Calculated properties

amorphous InGaZnO4, O atom (bonded to 1 Ga and 3 Zn; 3.20 Å from the defect) at an O vacancy holding one H (charge -1; as H on metal; the missing O was bonded to 1 In, 1 Ga and 2 Zn; nearest metals Zn at 1.9 Å, Zn at 2.1 Å, In at 2.7 Å, Ga at 2.7 Å and Zn at 3.1 Å) by HSE06 on r2SCAN geometries (remark: such values missed their lab check; a learned potential made the glass; metals trap two of the electrons, and in HSE06 such forms are almost never as stable as charge +1) -> ¹⁷O quadrupole coupling constant (C_Q) -4.13 MHz